Computed values

At the GGA-PBEsol level, rutile TiO2 with 2 Al for Ti and 1 O vacancy in 16 formula units (lowest arrangement found, (101) film strained 50% of the way to the lattice of SnO2, space group P1, the ideal rutile cell's axes) (remark: not checked against measurements; the rutile cell can't hold a distortion that may lower it; for one orientation of the dopants; undoped rutile TiO2 comes out much too soft; includes local shifts around the defects) shows an average polar shift of Ti in the a direction of 0.011 Å, a site-averaged Ti polar displacement δb of 0.022 Å and an average polar displacement of Ti along c of 0.060 Å. At the r2SCAN+rVV10 level, perovskite SrTiO3:Ba (1 Ba_Sr per 4 f.u.) ((111) film at 0% biaxial strain, space group Pm, pseudocubic axes a ≤ b ≤ c) (remark: not checked against measurements; for one orientation of the dopants; omits the quantum motion that keeps real SrTiO3 non-polar; includes local shifts around the defects) shows an average polar shift of Ti in the a direction of 0.046 Å, a site-averaged Ti polar displacement δb of 0.062 Å and an average polar displacement of Ti along c of 0.062 Å. At the GGA-PBEsol level, rutile-type TiO2 incorporating 3 Ga on the Ti sublattice and 1 Ga in the interstices per 12 formula units (stress-free P1 cell, most stable atomic arrangement found, axes from the ideal rutile unit cell (a ≤ b)) (remark: not checked against measurements; the rutile cell can't hold a distortion that may lower it; undoped rutile TiO2 comes out much too soft; includes local shifts around the defects) shows an average polar shift of Ti in the a direction of 0.026 Å, a site-averaged Ti polar displacement δb of 0.001 Å, an average polar displacement of Ti along c of 0.036 Å and a polarization P from ionic displacements and formal charges of 6.7 μC/cm2. At the r2SCAN+rVV10 level, SrTiO3 with the perovskite structure ((111) film clamped to the lattice of SrMoO3, space group Cc, pseudocubic axes a ≤ b ≤ c) (remark: not checked against measurements; functionals give different space groups; omits the quantum motion that keeps real SrTiO3 non-polar) shows an average polar shift of Ti in the a direction of 0.083 Å, a site-averaged Ti polar displacement δb of 0.068 Å and an average polar displacement of Ti along c of 0.065 Å. According to DFT-LDA, rutile TiO2 with 6 Zr for Ti in 8 formula units (one quasi-random cell, stress-free, space group Cm, the ideal rutile cell's axes a ≤ b) (remark: not checked against measurements; undoped rutile TiO2 comes out much too soft; includes local shifts around the defects) has an average polar shift of Ti in the a direction of 0.089 Å, a site-averaged Ti polar displacement δb of 0.089 Å and an average polar displacement of Ti along c of 0.006 Å. At the GGA-PBEsol level, rutile TiO2 with 2 Al for Ti and 1 O vacancy in 16 formula units (one quasi-random cell, stress-free, space group Cm, the ideal rutile cell's axes a ≤ b) (remark: not checked against measurements; undoped rutile TiO2 comes out much too soft; includes local shifts around the defects) shows an average polar shift of Ti in the a direction of 0.008 Å, a site-averaged Ti polar displacement δb of 0.008 Å and an average polar displacement of Ti along c of 0.020 Å. According to r2SCAN+rVV10, anatase TiO2 with 4 Ga for Ti and 2 O vacancies in 8 formula units (lowest arrangement found, stress-free, space group P1, the ideal anatase cell's axes a ≤ b) (remark: not checked against measurements; the anatase cell is probably only metastable; the anatase cell is partly reconstructed; an anion lies between two sites, so this means little; includes local shifts around the defects) has an average polar shift of Ti in the a direction of 0.026 Å, a site-averaged Ti polar displacement δb of 0.058 Å, an average polar displacement of Ti along c of 0.127 Å and a polarization P from ionic displacements and formal charges of 23.5 μC/cm2. According to GGA-PBEsol, Al-substituted rutile TiO2 (8-f.u. supercell, 2 Al_Ti, 1 oxygen vacancy) (film orientation: (110), biaxial strain: -2%, space group: Cm, configuration: lowest in energy found, axes: ideal rutile cell with a ≤ b) (remark: not checked against measurements; undoped rutile TiO2 comes out much too soft; includes local shifts around the defects) has an average polar shift of Ti in the a direction of 0.064 Å, a site-averaged Ti polar displacement δb of 0.064 Å, an average polar displacement of Ti along c of 0.036 Å and a polarization P from ionic displacements and formal charges of 18.5 μC/cm2. According to DFT-LDA, perovskite SrTiO3:Hf (1 Hf_Ti per 4 f.u.) (stress-free, space group P1, pseudocubic axes a ≤ b ≤ c) (remark: not checked against measurements; its symmetry isn't settled; omits the quantum motion that keeps real SrTiO3 non-polar; includes local shifts around the defects) has an average polar shift of Ti in the a direction of 0.011 Å, a site-averaged Ti polar displacement δb of 0.015 Å and an average polar displacement of Ti along c of 0.070 Å. At the DFT-LDA level, a rutile TiO2 supercell (8 formula units) with 1 Al and 1 Ta substituting for Ti atoms (lowest-energy config. found, (110) film strained to match RuO2, s.g. Cm, ideal rutile axes a ≤ b) (remark: not checked against measurements; for one orientation of the dopants; undoped rutile TiO2 comes out much too soft; includes local shifts around the defects) shows an average polar shift of Ti in the a direction of 0.042 Å, a site-averaged Ti polar displacement δb of 0.042 Å and an average polar displacement of Ti along c of 0.066 Å. At the GGA-PBEsol level, rutile TiO2 with 3 Hf for Ti in 8 formula units (one quasi-random cell, stress-free, space group Imm2, the ideal rutile cell's axes a ≤ b) (remark: not checked against measurements; undoped rutile TiO2 comes out much too soft; includes local shifts around the defects) shows an average polar shift of Ti in the a direction of 0.098 Å, a site-averaged Ti polar displacement δb of 0.098 Å and an average polar displacement of Ti along c of 0.000 Å. At the r2SCAN+rVV10 level, rutile-type TiO2 incorporating 3 Sc on the Ti sublattice and 1 Sc in the interstices per 12 formula units (stress-free P1 cell, most stable atomic arrangement found, axes from the ideal rutile unit cell (a ≤ b)) (remark: not checked against measurements; the rutile cell can't hold a distortion that may lower it; undoped rutile TiO2 comes out much too soft; includes local shifts around the defects) shows an average polar shift of Ti in the a direction of 0.011 Å, a site-averaged Ti polar displacement δb of 0.042 Å, an average polar displacement of Ti along c of 0.030 Å and a polarization P from ionic displacements and formal charges of 8.5 μC/cm2. At the r2SCAN+rVV10 level, RP-phase Sr5Ti4O13 ((001) film clamped to the lattice of SrRuO3, space group Ccc2, the ideal Ruddlesden-Popper cell's axes a ≤ b) (remark: not checked against measurements; functionals disagree on whether it's polar; its symmetry isn't settled) shows an average polar shift of Ti in the a direction of 0.017 Å, a site-averaged Ti polar displacement δb of 0.017 Å and an average polar displacement of Ti along c of 0.000 Å. According to DFT-LDA, perovskite SrTiO3:Ba (4 Ba_Sr per 8 f.u.) (one quasi-random cell, (111) film at +2% biaxial strain, space group Cc, pseudocubic axes a ≤ b ≤ c) (remark: not checked against measurements; for one orientation of the dopants; omits the quantum motion that keeps real SrTiO3 non-polar; includes local shifts around the defects) has an average polar shift of Ti in the a direction of 0.081 Å, a site-averaged Ti polar displacement δb of 0.081 Å and an average polar displacement of Ti along c of 0.102 Å. According to GGA-PBEsol, Dy-substituted rutile TiO2 (8-f.u. supercell, 2 Dy_Ti, 1 oxygen vacancy) (lowest-energy ordering found, stress-free Imm2 structure, ideal rutile setting with a ≤ b) (remark: not checked against measurements; undoped rutile TiO2 comes out much too soft; includes local shifts around the defects) has an average polar shift of Ti in the a direction of 0.082 Å, a site-averaged Ti polar displacement δb of 0.082 Å, an average polar displacement of Ti along c of 0.000 Å and a polarization P from ionic displacements and formal charges of 10.0 μC/cm2. According to r2SCAN+rVV10, La-substituted rutile TiO2 (8-f.u. supercell, 2 La_Ti, 1 oxygen vacancy) (+2% biaxially strained (110) film, most favorable arrangement found, P1 structure, a ≤ b in the ideal rutile setting) (remark: not checked against measurements; the rutile cell is partly reconstructed; for one orientation of the dopants; undoped rutile TiO2 comes out much too soft; includes local shifts around the defects) has an average polar shift of Ti in the a direction of 0.027 Å, a site-averaged Ti polar displacement δb of 0.022 Å, an average polar displacement of Ti along c of 0.074 Å and a polarization P from ionic displacements and formal charges of 11.4 μC/cm2.